Computed values

Compound & Space group & Functional & Remark & Result \\
\hline
Al$_3$PAsSb & Cm, #8 & HLE17 & doubtful & hole conductivity effective mass (directional harmonic mean) 0.490 m_e \\
Fe2Ni3Pd & P4/mmm & GGA-PBEsol & - & D$_{calc}$ 9.531 g/cm3; average nearest-neighbor distance ⟨d$_{NN}$⟩ 2.480 Å; lattice parameter along the a axis 2.545 Å; cell parameter along the c axis 10.60 Å; average nearest-neighbor distance at the 12-coordinate Pd site 2.599 Å \\
K$_2$Li$_2$HfTe$_4$ & C222, #21 & rev-vdW-DF2 & - & calculated band gap 1.59 eV \\
LaZn2P2 & I4/mmm & HSE06 hybrid DFT & - & second-order elastic constant C$_{33}$ 144.8 GPa; second-order elastic constant C$_{44}$ 29.77 GPa; polycrystalline Poisson's ratio ν (Hill average) 0.272; longitudinal wave speed c$_L$ in a polycrystal 4.901 km/s; shear sound speed (polycrystalline) 2.742 km/s; θ$_D$ from elastic constants 341.5 K \\